Computed values

LiRh [No. 187] by r2SCAN (remark: doubtful) → mean Fermi velocity 3.649 10⁵ m/s, Drude plasma energy (along c) 0.632 eV, resistivity times mean free path, ρλ (along c) 773.3 10⁻¹⁶ Ω m²